Simulation summary

We ran scalar-relativistic LDA on the isolated neutral Sr–Lu diatomic system (lowest state found, E(AB) − E(A) − E(B)) (remark: not checked against measurements) and found that its two-body interaction energy at 1.4 Å separation is 41.49 eV, its two-body interaction energy at 1.5 Å separation is 28.29 eV, its two-body interaction energy at 1.6 Å separation is 19.33 eV, its two-body interaction energy at 1.8 Å separation is 9.227 eV, its two-body interaction energy at 2 Å separation is 4.587 eV and its two-body interaction energy at 2.2 Å separation is 2.206 eV.
When a Cl atom (in ClF; bonded to F, and to Ru of the surface) of reacted ClF3 (split into ClF2 (on Ru) and F (on Ru)) on Ru(0001) slab with H adatoms in threefold fcc sites at full monolayer coverage (surface coverage 0.99 nm⁻²) is calculated with RPBE ΔSCF on r2SCAN+rVV10 geometries (remark: not checked against measurements; other products may be lower), the EB(Cl 2p3/2) + Φ(adsorbate-free surface) − EB(Cl 2p3/2 of Cl bonded to 3 F in gas-phase ClF₃) is -8.42 eV.
We ran r2SCAN+rVV10 on free-standing α-Ga₂O₃ in the corundum structure (R3̄c, (112̄0) slab, thickness = 6 cation layers) (planes indexed using lattice constants 5.0, 5.0, 13.4 Å, after adsorption of 2 H₂O on each face of the 39 Å² cell) (remark: not checked against measurements) and found that its mean cation–anion bond length in cation layer 1 (numbered from the surface, average of the two faces) is 1.958 Å, its mean cation–anion bond length in cation layer 2 (numbered from the surface, average of the two faces) is 1.980 Å and its mean cation–anion bond length in cation layer 3 (numbered from the surface, average of the two faces) is 1.984 Å.
We ran harmonic transition-state theory on RPBE//rev-vdW-DF2 on the reaction CH3CHCH* → CH2CHCH* + H* on Si-terminated C54-TiSi2(111) and found that its log10(k1/s⁻¹), forward step, T = 200 °C is -1.3, its log10(k1/s⁻¹), forward step, T = 300 °C is 1.1, its log10(k1/s⁻¹), forward step, T = 400 °C is 2.8 and its log10(k_rev/s⁻¹) at 300 °C, per site at unit coverages is 3.8.
When the Co(CH₂CHCH) adsorbate on the Co/Si-terminated CoSi(100) facet is calculated with rev-vdW-DF2, the d(Co_ads–Si_surf), shortest is 2.19 Å, the minimum Co-Co bond length between adsorbate and surface is 2.53 Å, the d(C_ads–Co_surf), shortest is 1.92 Å, the longest Co-C bond length in the adsorbate is 2.11 Å, the longest C-H bond length in the adsorbate is 1.10 Å and the longest carbon-carbon bond length in the adsorbate is 1.42 Å.
We ran HSE06 on r2SCAN+rVV10 geometries on a stack of 5 WSe₂ monolayers arranged AbA, BcB, CaC, AbA, BcB from bottom to top (sites labeled bottom to top, uppercase for anions and lowercase for cations) (remark: not checked against measurements) and found that its average electrostatic potential at the atoms of layer 2 relative to those of layer 1 (layers numbered from the bottom) is -37.1 mV, its average electrostatic potential at the atoms of layer 3 relative to those of layer 2 (layers numbered from the bottom) is -45.8 mV, its average electrostatic potential at the atoms of layer 4 relative to those of layer 3 (layers numbered from the bottom) is -46.2 mV and its average electrostatic potential at the atoms of layer 5 relative to those of layer 4 (layers numbered from the bottom) is -52.2 mV.
When cyclo[CCCHCH(O)CHCH]* → cyclo[CCCCHCH(O)CH]* + H* on Mo(110) is calculated with rev-vdW-DF2 (remark: not checked against measurements), the reaction energy with each species adsorbed separately is 0.26 eV.
We ran ωB97M-V/SMD//B3LYP-D4 with no outer waters on the aqueous conversion of [Fe(CN)(H2O)5]²⁺ (octahedral, sextet, ligand bound by 1 C) to [Fe(HCN)(OH)(H2O)4]²⁺ (octahedral, sextet, ligand bound by 1 N, protonated at C) (balanced by liquid water; ligand, in any protonation state: cyanide) (remark: not checked against measurements) and found that its ΔG°(25 °C) is -12.8 kJ mol⁻¹.
We ran r2SCAN+rVV10 on rescaled r2SCAN geometries on an interstitial F atom in cubic ScAl (Pm3̄m) (lowest-energy site, F coordinated by 2 Al and 4 Sc, relative to gas-phase F₂) (remark: not checked against measurements) and found that its energy of solution ΔE_sol (ZPE not included) is -3.22 eV and its solution energy with zero-point vibrational energy (ZPVE) evaluated at the r2SCAN level is -3.21 eV.
We ran transition-state theory on r2SCAN+rVV10 on the reaction O-H* + MoCl5 → O-MoCl4* + HCl at a full inhibitor layer of (dimethylamino)trimethylsilane (bound by SiMe3(NMe2) + H* → SiC3H9* + C2H7N; 2.0 per nm²) on beta-Si₃N₄ (0001) with 6.0 OH and 6.0 NH groups per nm² (1.50 nm² slab cell, gas phase at 10 Pa) (remark: not checked against measurements; from a constrained structure, not a true saddle; the slab has a lower form; with estimated vibrations) and found that its log10(r_net / s⁻¹) per site at 250 °C, competing reactions neglected is -13.8, its log10(r_net / s⁻¹) per site at 400 °C, competing reactions neglected is -10.8 and its log10(r_net / s⁻¹) per site at 550 °C, competing reactions neglected is -8.9.
We ran one-shot HSE06 on r2SCAN+rVV10 orbitals and geometries on a vacuum-separated HfO₂ (011) slab containing 12 cation planes and constructed from the non-centrosymmetric orthorhombic structure (space group Pca2_1) (polar along c, each face carrying 3 H₂O per 37 Å² cell, with 1 H⁺ fewer on the positive face and 1 more on the negative face) (remark: not checked against measurements; some molecules are loosely bound and turn easily; sensitive to the arrangement of H; the k-mesh can miss a band edge) and found that its electron affinity (EA) based on the bulk conduction band edge, on the face with positive polarisation charge is 1.10 eV and its electron affinity χ of the negatively poled surface, referenced to the bulk conduction band minimum is 1.01 eV.
We ran r²SCAN on the Σ9 (110) twist grain boundary in fcc Rh (remark: this method missed its lab check) and found that its grain boundary energy per unit area is 1.677 J/m^2 and its ΔV/A is 0.33 Å.
We ran LAK on r2SCAN geometries on tetragonal SnO₂ (P42/mnm) with 3.12% of the O atoms replaced by Br (1.7×10²¹ cm⁻³) (periodic array of neutral dopants, at the undoped r2SCAN lattice, site symmetry m, no spin-orbit coupling) (remark: not checked against measurements; another form is close in energy, and other methods may prefer it) and found that its EF − EC is 1.493 eV.
We ran r2SCAN+rVV10 on MoF6 adsorbed on amorphous InGaZnO4 with 6.9 OH per nm² (coverage 0.86 per nm², reacted: MoOF6 (with O from the surface, on In and Zn)) (remark: not checked against measurements; one small patch, and a learned potential made the glass; the surface is metastable, as it has a lower form; other products may be lower) and found that its reaction energy for chemisorption from the gas, with reaction at the surface (negative = exothermic) is -2.56 eV.
We ran PBE0-D3(BJ) on r2SCAN+rVV10 geometries on the reaction Al-O + NH3 → Al-NH2 + H-O of one molecule with one Al-O bond in glassy HfAl₂O₅ (one scissile bond of 1.8 Å selected for a low-lying transition state, with 4 O around the target Al and 3 Al around the leaving O, whose other bonds are at 120° and 131° to it) (remark: a learned potential made the glass) and found that its calculated Γ-point band gap of the cell before the molecule is introduced is 6.58 eV, its calculated Γ-point band gap of the supercell in the pre-reaction complex is 6.67 eV, its calculated supercell bandgap at the Γ point in the transition state is 6.67 eV and its calculated Γ-point electronic gap of the cell in the reaction's final state is 6.80 eV.
We ran r²SCAN on S on O's site in bixbyite In2O3 (Ia-3) and found that its dNN(S–In) at q = 0 is 2.34 Å and its Δr(S) from the lattice site, q = 0 is 0.24 Å.
We ran ωB97M-V//PBE0-D3(BJ) on the gas-phase reaction IrCp(CO)(NMe3) → IrCp(CO) + NMe3 (remark: not checked against measurements; a ground state's spin is unsure) and found that its bond dissociation enthalpy at 298 K is 163.2 kJ mol⁻¹, its Gibbs free energy change of the reaction at 298 K and 1 bar is 107 kJ mol⁻¹, its Gibbs free energy change of the reaction at 500 K and 1 bar is 68 kJ mol⁻¹ and its Gibbs free energy change of the reaction at 700 K and 1 bar is 29 kJ mol⁻¹.
We ran rev-vdW-DF2 on a bilayer of α-In2Se3-type In2S3 (fourfold side down) in AbBcA BaAcB stacking (sites lettered from the bottom, anions in capitals) (remark: not checked against measurements; rough, as the gap is nearly or fully closed; a layer's own planes slip at some shifts, so it may keep its form only by symmetry) and found that its out-of-plane potential difference (top minus bottom, in vacuum) is -2561.1 mV, its interlayer shear mode of rigid layers is 15.3 cm^-1 and its wavenumber of the rigid-layer breathing mode is 26.4 cm^-1.
When a Zn atom (bonded to 4 O; 3.97 Å from the defect) at an O vacancy (charge 0; the missing O was bonded to 1 Ga and 2 Zn; nearest metals Ga at 1.4 Å, Zn at 1.6 Å, Zn at 2.2 Å, Ga at 3.1 Å and Ga at 3.5 Å) in amorphous gallium-zinc oxide (1:1 Ga:Zn) is calculated with r²SCAN (remark: such values missed their lab check; a learned potential made the glass), the ⁶⁷Zn NQCC (C_Q) is 19.7 MHz and the asymmetry ηQ of the quadrupole coupling tensor is 0.70.
When the model's 3 O atoms bonded to three W and two Hf in the amorphous HfO2 in a stack of W(110)–amorphous HfO₂–W(110) junction with O added at an areal density of 6.2 nm⁻² is calculated with PBEsol on r2SCAN geometries (remark: atoms' shifts narrowly missed their lab check; one small model of the interface; the stack has a lower, rebuilt form; the shift's zero is unsure by a few tenths of an eV), the average initial-state O 1s chemical shift referenced to the mean peak position in amorphous HfO₂ between 3 and 5.5 Å from the metal is 1.08 eV, the min. initial-state O 1s BE shift vs. the mean BE in a-HfO₂, 3–5.5 Å from the metal is 0.94 eV and the highest O 1s binding energy shift in the initial-state approximation, relative to the average binding energy in amorphous HfO₂ at 3–5.5 Å from the metal is 1.34 eV.
We ran r2SCAN with spin–orbit coupling on AuCu3-type ScIn3 (Pm-3m) (r2SCAN structure) and found that its vF (Fermi-surface average) is 8.63 ×10⁵ m/s.
When SiCl3N(C(CH3)(NCH3))(CH3) adsorbed on Ni-terminated δ-Ni2Si(100) (axes b < a < c) is calculated with detailed balance with unit sticking on optB88-vdW//rev-vdW-DF2 (remark: the same calculation in rev-vdW-DF2 missed its lab check on binding energies; a lower, chelated state may have been missed; some starts fell apart, so it may be short-lived), the log10 of the desorption rate constant in s⁻¹ at 200 °C is 3.3, the log10 of the desorption rate constant in s⁻¹ at 300 °C is 6.1 and the log10 of the desorption rate constant in s⁻¹ at 400 °C is 8.0.
We ran HSE on Al replacing Sn in tetragonal rutile SnO₂ (charge 0, spin 1/2, about C2v symmetry, nucleus: O with 1 Al at 1.95 Å and 2 Sn at 2.06 to 2.07 Å, 2.74 Å from the atom with the most spin, mean of 4 alike) and found that its ¹⁷O HFC principal value Aii (lowest in magnitude) is 1.52 MHz, its intermediate-magnitude principal value of the ¹⁷O hyperfine tensor is 1.64 MHz, its largest-magnitude principal value of the ¹⁷O hyperfine tensor is -12.8 MHz and its core-polarization contribution to the ¹⁷O isotropic hyperfine coupling constant is 3.84 MHz.
When SiN(CH₃)₂(ads) → N(CH₃)₂(ads) + Si(ads) on Si-terminated TaSi₂(101̄2) is calculated with harmonic transition-state theory on optB88-vdW//rev-vdW-DF2 (remark: the same calculation in rev-vdW-DF2 missed its lab check on barriers), the log10(k1/s⁻¹), forward step, T = 200 °C is 4.6, the log10(k1/s⁻¹), forward step, T = 300 °C is 6.0, the log10(k1/s⁻¹), forward step, T = 400 °C is 6.9 and the log10(k_rev/s⁻¹) at 300 °C, per site at unit coverages is 5.3.